DFT results

According to transition-state theory on HSE06-D3(BJ)//r2SCAN+rVV10, the etch step (*Si)GeHCl2 + HCl(g) → *SiH + GeHCl3(g) (HCl breaking the last Ge-Si back bond) on Si(111):H (1 H per top Si) (simulation cell of 1.15 nm²) (remark: r2SCAN+rVV10 missed its lab check on barriers) has a common logarithm of the rate in s⁻¹ per empty site for crossing the barrier from the gas at 1 Torr and 25 °C of -27.3, a common logarithm of the rate in s⁻¹ per empty site for crossing the barrier from the gas at 1 Torr and 250 °C of -14.4, a common logarithm of the rate in s⁻¹ per empty site for crossing the barrier from the gas at 1 Torr and 600 °C of -7.5, a decadic logarithm of the barrier-crossing rate constant in s⁻¹ from the adsorbed state at 25 °C of -22.2, a decadic logarithm of the barrier-crossing rate constant in s⁻¹ from the adsorbed state at 250 °C of -7.8 and a decadic logarithm of the barrier-crossing rate constant in s⁻¹ from the adsorbed state at 600 °C of -0.1.

At the transition-state theory on RPBE//r2SCAN+rVV10 level, the reaction O-H* + InMe3 → O-InMe2* + CH4 (first ligand exchange) on OH-terminated amorphous SiO2 (4.1 OH nm⁻²) (in-plane supercell area of 1.45 nm²) (remark: r2SCAN+rVV10 missed its lab check on barriers; one patch of a glass that a learned potential made) shows a log_10 r for barrier crossing from the gas phase (r in s⁻¹ per unoccupied site, p = 1 Torr, T = 400 °C) of -3.2.

According to transition-state theory on ωB97M-V//r2SCAN+rVV10 with a CCSD(T) cluster correction, the reaction SiCl2(g) + Cl* → SiCl3* (insertion in a surface bond) at a surface Si atom on Si0.5Ge0.5(001)-2×1 with Cl surface coverage, in-plane lattice constant fixed to that of Si (ε = −2.0%) (A = 2.36 nm² per surface cell) (remark: not checked against measurements; one random arrangement of the alloy) has a lg(r/s⁻¹) per free surface site, gas → TS, 1 Torr, 400 °C of -1.3, a lg(r/s⁻¹) per free surface site, gas → TS, 1 Torr, 600 °C of -0.7, a lg(r/s⁻¹) per free surface site, gas → TS, 1 Torr, 800 °C of -0.3, a lg(r/s⁻¹) per free surface site, gas → TS, 1 Torr, 1000 °C of 0.1, a log k (base 10, s⁻¹) referenced to the adsorbed state, T = 400 °C of 7.4 and a log k (base 10, s⁻¹) referenced to the adsorbed state, T = 600 °C of 8.4.

According to transition-state theory on rev-vdW-DF2//r2SCAN+rVV10, the reaction SnCl2(g) + H* → SnHCl2* (insertion in a surface bond) at a surface Ge atom on H-covered Ge(110) (1.36 nm² cell) (remark: not checked against measurements) has a lg(r/s⁻¹) per free surface site, gas → TS, 1 Torr, 300 °C of -6.8, a lg(r/s⁻¹) per free surface site, gas → TS, 1 Torr, 400 °C of -5.5, a lg(r/s⁻¹) per free surface site, gas → TS, 1 Torr, 500 °C of -4.6, a log k (base 10, s⁻¹) referenced to the adsorbed state, T = 300 °C of 0.0, a log k (base 10, s⁻¹) referenced to the adsorbed state, T = 400 °C of 1.8 and a log k (base 10, s⁻¹) referenced to the adsorbed state, T = 500 °C of 3.2.